{"formula": "Rb2KCrF6", "sg": "Fm-3m", "xc": "r²SCAN", "highest zone-centre vibration of the computed cell [cm⁻¹]": 563.2, "largest spin moment on one atom [μB]": 2.845}